BaPbHf2O6 (Pmm2) / LAK / atomic volume 14.6 Å³/atom
ScGaAlN3 (P3m1) / LDA (remark: doubtful: it includes the strain energy of another functional's geometry) / formation energy from the elements -1.61 eV per atom
SnSi2O6 (C2) / PBEsol / static relative permittivity 5.8
MnWSb2 (P-3m1) / RPBE / net magnetic moment μ 0.80 μB/atom
tetragonal SiS2 (I-42d), -3% uniaxial strain along [100] / HSEsol / theoretical min. direct gap 3.895 eV
YAu2Tl (Fm-3m), at 0.5 GPa / PBEsol (remark: without LO-TO splitting) / maximum zone-center phonon frequency (no LO-TO splitting) 134 cm⁻¹
CaZn3O4 (Amm2) / PBE / atomic volume 14.2 Å³/atom
PtPd3SiGe3 (Pm) / r2SCAN (remark: doubtful: it includes the strain energy of another functional's geometry) / formation energy from the elements -0.46 eV per atom
RbGaCuN2 (P-4m2), +3% uniaxial strain along [001] / PBE / atomic volume 18.6 Å³/atom
Ni2MnGa (Fm-3m) / RPBE / atomic volume 12.6 Å³/atom
HfWSi4 (F222) / PBE / electronic density of states near the Fermi level (within about 0.2 eV) 0.283 states/eV per atom
Sn3SeTe2 (C2/m), ε_[010] = -0.8%, uniaxial / HSE06 / theoretical energy gap 0.00 eV
TaIrO4 (P21/c) / PBEsol / minimum optical phonon frequency ω_min at the Γ point (imaginary modes negative) -87.39 cm⁻¹
YLuAl2O6 (P-3m1), (0001) biaxial strain, ε∥ = +1.6%, ε⊥ = 0 / HSE06@PBE / theoretical min. direct gap 5.436 eV
WReS2Se2 (P-6m2) / PBE+D3(BJ) / formation energy from the elements -0.47 eV per atom
Pb7S4Se3 (R3m) / AM05 / atomic volume 27.0 Å³/atom